Computed values

Task: estimate the r2SCAN result for Ti3Ni [Cmcm].
Answer: mean atomic volume 15.2 A^3/atom

Task: estimate the r2SCAN+rVV10 result for AsLa6P2Te3 [C2/m, no. 12].
Answer: DOS(E_F) 0.43 per eV per atom

Task: estimate the r2SCAN result for Ce2H2Pb [I4/mmm, no. 139].
Answer: R(450 nm) 51 %, R(550 nm) 49 %, R(633 nm) 47 % and R(650 nm) 47 %

Q: What does r2SCAN+U+rVV10 give for CsNiInCl6 [P312]?
A: The magnetic polarization J is 0.085 T.